DFT results

orthorhombic CdHgPBr in Pmm2, at p = 8 GPa by PBEsol -> longest Cd bond length in the first coordination shell 2.652 Å, relative volume change -17.24 %
hexagonal intermetallic CoCu in P6₃/mmc by EAM (force field) -> elastic constant C44 43.09 GPa, polycrystalline Poisson's ratio ν (Hill average) 0.312, polycrystalline longitudinal elastic wave velocity vl 4.892 km/s, aggregate shear-wave velocity VS 2.559 km/s, Debye temperature from elastic constants 377.1 K
orthorhombic iron cobalt boride (Fe₃CoB₂) in Fmm2, uniaxial strain ε = +2.4% along [010] by PBE+rVV10L -> total magnetic moment per atom 1.10 μB per atom
Hf2CN in C2/m by PET-OMAD-S (machine-learned potential) -> formation energy from the elements -1.55 eV per atom
rock-salt SnSb in Fm-3m, +2% biaxial strain in the (001) plane by LDA -> electronic density of states near the Fermi level (within about 0.2 eV) 0.469 states/eV per atom, avg. Fermi velocity vF 13.05 10⁵ m/s, energy difference ΔE with respect to the unstrained lattice 10.72 meV atom⁻¹, average in-plane stress (σxx + σyy)/2 (tensile > 0) 2.876 GPa
orthorhombic ordered Hf₀.₂₅Zr₀.₅Ti₀.₂₅Se₂ in Amm2 by PBE -> average volume per atom 29.6 Å³/atom
hexagonal ordered W₀.₂₅Mo₀.₇₅S₂ in P-6m2 by LDA -> mh* (harmonic average over directions) 0.779 m_e
Ga2AlAs3 in Imm2 by PBEsol -> longest As bond length in the first coordination shell 2.459 Å
hexagonal In₂SbF in P-6m2, at p = 2 GPa by rev-vdW-DF2 (remark: doubtful) -> electronic density of states near the Fermi level (within about 0.2 eV) 0.417 states/eV per atom
trigonal Ge₂SbAlTe₅ in P3m1 by r²SCAN+rVV10 (remark: doubtful: the gap is so narrow that the bands may be crossed or inverted) -> calculated lowest direct bandgap 0.386 eV
Bi2Sb2S3Te3 in Cm by PET-MAD-S 1.6+D3(BJ) (machine-learned potential) -> compression modulus 29 GPa
trigonal Ni₂NBr in P3m1, at p = 15 GPa by r²SCAN+rVV10 -> electronic density of states near the Fermi level (within about 0.2 eV) 0.896 states/eV per atom